Calculated properties

Formula  Space group  Theory  Average interband ε₂ between 800 and 2500 nm
Ti5S2  C2/c  DFT (r2SCAN)  43